compound  symmetry  system  functional  remark  WGP extinction ratio at 193 nm [dB]  transmission of the wire grid at 193 nm [%]  thin-film refractive index (n) at λ = 193 nm  imaginary part of the film's refractive index at 193 nm
CaGeN2  Pca21, #29  gap: HSE06, wavelength: 193, period: 100, width: 30, height: 150  an index that was given by hand  with an index that was given by hand  49.2  28  2.24  1.14